DFT results

With optB88-vdW//r2SCAN+rVV10, we obtain for the reaction Hf(MeCp)2Me2 → C14H19Hf* + H* (by C-H scission; Hf(MeCp)2Me2 = dimethylbis(methylcyclopentadienyl)hafnium) at a full inhibitor layer of acetic acid (bound by AcOH → C2H3O2* + ½ H2; 7.4 per nm²), less one molecule per cell, on clean W(110) (slab cell with a surface area of 1.48 nm²) (remark: not checked against measurements; a product has no bond to the surface, and might desorb) a ΔE_rxn (separated reactants → adsorbed products) of 0.65 eV.

Calculations on the reaction Ru(EtCp)2 → C14H17Ru* + H* (by C-H scission; Ru(EtCp)2 = bis(ethylcyclopentadienyl)ruthenium) at a full inhibitor layer of bis(dimethylamino)dimethylsilane (bound by SiMe2(NMe2)2 + H* → SiC4H12N* + C2H7N; 1.9 per nm²) on disordered RuO2 layer on Ru(0001), with 3.8 OH per nm² (a model of ruthenium's native oxide) (1.57 nm² cell) with r2SCAN+rVV10 (remark: not checked against measurements; one patch of a glass that a learned potential made) yield a ΔE_rxn (separated reactants → adsorbed products) of 1.61 eV.

With ωB97M-V//r2SCAN+rVV10, we obtain for the reaction O-H* + Hf(NMe2)4 → O-Hf(NMe2)3* + HNMe2 (Hf(NMe2)4 = tetrakis(dimethylamido)hafnium) at a full inhibitor layer of 1,2-ethanedithiol (bound by ethanedithiol + OH* → C2H5S2* + H2O; 3.3 per nm²), less one molecule per cell, on amorphous HfO2 with 6.7 OH per nm² (1.19 nm² cell) (remark: not checked against measurements; one patch of a glass that a learned potential made) a ΔE_rxn (separated reactants → adsorbed products) of -2.03 eV and a reaction energy to the fully separated products, referenced to the separated reactants of -1.71 eV.

With optB88-vdW//r2SCAN+rVV10, we obtain for the reaction MoCl5 → MoCl4* + Cl* on amorphous Al2O3 with a surface F density of 7.2 nm⁻² (slab cell with a surface area of 1.11 nm²) (remark: not checked against measurements; one patch of a glass that a learned potential made; the slab has a lower form) a ΔE_rxn (separated reactants → adsorbed products) of -1.04 eV.

With optB88-vdW//r2SCAN+rVV10, we obtain for the reaction MoCl5 → MoCl4* + Cl* at a full inhibitor layer of butanal (bound by butanal + H* → C4H9O*; 3.0 per nm²), less one molecule per cell, on hydroxylated monoclinic ZrO2(-111) facet bearing 4.5 bridging OH groups per square nanometer (slab cell with a surface area of 1.33 nm²) (remark: not checked against measurements; in the adsorbed product the ligand only bridges to the surface; other bonds change too) a ΔE_rxn (separated reactants → adsorbed products) of -3.12 eV.

Calculations on the reaction C4H7O2* → C4H7O* + O* at a full inhibitor layer of butanoic acid (bound by nPrCOOH → C4H7O2* + ½ H2; 5.6 per nm²) on bare TiN(100) (1.78 nm² cell) with optB88-vdW//r2SCAN+rVV10 (remark: r2SCAN+rVV10 missed its lab check on layers' densities and losses; the products may lie far above their lowest places) yield an energy change of reaction, with the products still adsorbed of 2.06 eV.

Calculations on the reaction O-H* + HfCl4 → O-HfCl3* + HCl at a full inhibitor layer of (dimethylamino)trimethylsilane (bound by SiMe3(NMe2) + H* → SiC3H9* + C2H7N; 2.8 per nm²), less one molecule per cell, on hydroxyl-covered wurtzite ZnO(0001) (bridging OH coverage 5.6 nm⁻²) (slab cell with a surface area of 1.44 nm²) with optB88-vdW//r2SCAN+rVV10 (remark: not checked against measurements; the polar slab has an unscreened field) yield a reaction energy to the fully separated products, referenced to the separated reactants of -2.05 eV.

Calculations on the reaction RuCpEt(CO)2 → C9H9O2Ru* + H* (by C-H scission; RuCpEt(CO)2 = dicarbonyl(cyclopentadienyl)(ethyl)ruthenium) on OH-terminated wz-CoO(0001), 5.7 bridge-bonded OH per nm², a model for cobalt's native oxide (slab cell with a surface area of 1.40 nm²) with optB88-vdW//r2SCAN+rVV10 (remark: not checked against measurements; this method nearly closes the oxide's gap) yield a ΔE_rxn (separated reactants → adsorbed products) of -0.58 eV.

Calculations on the reaction Co(CO)3(NO) → Co(CO)2(NO)* + CO at a full inhibitor layer of (dimethylamino)trimethylsilane (bound by SiMe3(NMe2) + H* → SiC3H9* + C2H7N; 2.8 per nm²), less one molecule per cell, on a-SiO2 slab with 4.1 surface OH per nm² (slab cell with a surface area of 1.45 nm²) with r2SCAN+rVV10 (remark: not checked against measurements; one patch of a glass that a learned potential made; the slab has a lower form) yield a ΔE_rxn (separated reactants → adsorbed products) of 0.91 eV and a reaction energy to the fully separated products, referenced to the separated reactants of 1.02 eV.

Calculations on the reaction [C2H3O2]* + Ru(tmm)(CO)3 → [C2H3O2]Ru(tmm)(CO)2* + CO (Ru(tmm)(CO)3 = tricarbonyl(trimethylenemethane)ruthenium) at a full inhibitor layer of acetic acid (bound by AcOH → C2H3O2* + ½ H2; 7.2 per nm²), less one molecule per cell, on clean Pt(111) (slab cell with a surface area of 1.67 nm²) with optB88-vdW//r2SCAN+rVV10 (remark: not checked against measurements) yield a ΔE_rxn (separated reactants → adsorbed products) of -0.93 eV and a reaction energy to the fully separated products, referenced to the separated reactants of 0.85 eV.

Calculations on the reaction Ru(cymene)(chd) → Ru(cymene)* + chd* (Ru(cymene)(chd) = (1,3-cyclohexadiene)(p-cymene)ruthenium) on clean Mo(110) (slab cell with a surface area of 1.12 nm²) with optB88-vdW//r2SCAN+rVV10 (remark: not checked against measurements) yield a reaction energy before product desorption, relative to the separated reactants, with the surface annealed of -4.20 eV.

With r2SCAN+rVV10, we obtain for the reaction Ru(tmm)(CO)3 → Ru(CO)3* + tmm* (Ru(tmm)(CO)3 = tricarbonyl(trimethylenemethane)ruthenium) at a full inhibitor layer of 1,3-diisopropylimidazol-2-ylidene (bound by IiPr → IiPr*; 1.3 per nm²) on clean Cu(111) (slab cell with a surface area of 1.48 nm²) (remark: not checked against measurements) a ΔE_rxn (separated reactants → adsorbed products) of -0.73 eV.

With r2SCAN+rVV10, we obtain for the reaction Ru(dmbd)(CO)2* + H2 → RuH(CO)2(dmbd·H)* (and then RuC8H12O2 leaves to the gas) on Si(100)-(2×1), with one H on each dimer atom, carrying the product of Ru(dmbd)(CO)3 → Ru(dmbd)(CO)2* + CO (slab cell with a surface area of 1.18 nm²) (remark: not checked against measurements) a ΔE_rxn (separated reactants → adsorbed products) of 0.13 eV, a reaction energy to the fully separated products, referenced to the separated reactants of 0.52 eV and a ΔE_des (gaseous product) of 0.38 eV.

With rev-vdW-DF2//r2SCAN+rVV10, we obtain for the reaction [C6H6N]* + Hf(MeCp)2Me2 → Me* + [C6H6N]Hf(MeCp)2Me* (Hf(MeCp)2Me2 = dimethylbis(methylcyclopentadienyl)hafnium) at a full inhibitor layer of aniline (bound by aniline → C6H6N* + ½ H2; 1.9 per nm²) on clean Ru(0001) (slab cell with a surface area of 1.57 nm²) (remark: not checked against measurements) a ΔE_rxn (separated reactants → adsorbed products) of -1.36 eV.

With optB88-vdW//r2SCAN+rVV10, we obtain for the reaction HfCp(NMe2)3 → Hf(NMe2)3* + C5H5* (HfCp(NMe2)3 = (cyclopentadienyl)tris(dimethylamido)hafnium) on bare W-terminated (0001) surface of WC (slab cell with a surface area of 0.88 nm²) (remark: not checked against measurements) a reaction energy before product desorption, relative to the separated reactants, with the surface annealed of -2.68 eV.

With optB88-vdW//r2SCAN+rVV10, we obtain for the reaction aniline → NHPh* + H* (by N-H scission) on Ge(100)-(2×1):H with one H per dimer atom (slab cell with a surface area of 1.28 nm²) (remark: not checked against measurements) a reaction energy before product desorption, relative to the separated reactants, with the surface annealed of -0.08 eV.

Calculations on the reaction N-H* + RuCp2 → N-Ru(C5H5)* + CpH (RuCp2 = bis(cyclopentadienyl)ruthenium) on β-Si3N4(0001) surface terminated with 6.0 Si-H and 6.0 NH groups per nm² (slab cell with a surface area of 1.50 nm²) with rev-vdW-DF2//r2SCAN+rVV10 (remark: not checked against measurements; other bonds change too) yield a reaction energy to the fully separated products, referenced to the separated reactants of 1.52 eV.

With rev-vdW-DF2//r2SCAN+rVV10, we obtain for the reaction Ge-H* + Ru(EtCp)2 → Ge-Ru(EtCp)* + EtCpH (Ru(EtCp)2 = bis(ethylcyclopentadienyl)ruthenium) on (2×1)-reconstructed Si0.5Ge0.5(100) with each dimer atom capped by one H (slab cell with a surface area of 1.22 nm²) (remark: not checked against measurements; one random arrangement of the alloy) a ΔE_rxn (separated reactants → adsorbed products) of 0.30 eV, a reaction energy to the fully separated products, referenced to the separated reactants of 1.65 eV, a ΔEr for non-interacting reactants going to non-interacting products, with the surface annealed of 1.56 eV and a ΔE_des (gaseous product) of 1.36 eV.

With r2SCAN+rVV10, we obtain for the reaction Ru(EtCp)2 → C14H17Ru* + H* (by C-H scission; Ru(EtCp)2 = bis(ethylcyclopentadienyl)ruthenium) at a full inhibitor layer of pyridine (bound by pyridine → C5H4N* + H*; 2.0 per nm²), less one molecule per cell, on a-MoO3 surface (4.1 OH nm⁻²) representing the native oxide of molybdenum (slab cell with a surface area of 1.46 nm²) (remark: not checked against measurements; one patch of a glass that a learned potential made) a ΔE_rxn (separated reactants → adsorbed products) of 0.47 eV.

With r2SCAN+rVV10, we obtain for the reaction Ru(EtCp)* + H2 → RuH* + EtCpH on Cu2O(100) with 5.6 bridging OH per nm² (a model of copper's native oxide), carrying the product of O-H* + Ru(EtCp)(dmpd) → O-Ru(EtCp)* + Hdmpd (slab cell with a surface area of 1.43 nm²) (remark: not checked against measurements; the precursor's own reaction is doubtful) a ΔE_rxn (separated reactants → adsorbed products) of 0.01 eV, a reaction energy to the fully separated products, referenced to the separated reactants of 2.55 eV and a ΔE_des (gaseous product) of 2.53 eV.

With HSE06-D3(BJ)//r2SCAN+rVV10, we obtain for the reaction MoH2(C5H5)* + H2 → MoH3(C5H5)* + H* (with that H on an atom that held the fragment) on amorphous WO3 with 4.1 OH per nm² (a model of tungsten's native oxide), carrying the product of O-H* + MoCp2H2 → O-MoH2(C5H5)* + CpH (slab cell with a surface area of 1.46 nm²) (remark: not checked against measurements; its electronic state is in doubt; one patch of a glass that a learned potential made) a reaction energy before product desorption, relative to the separated reactants, with the surface annealed of -0.63 eV.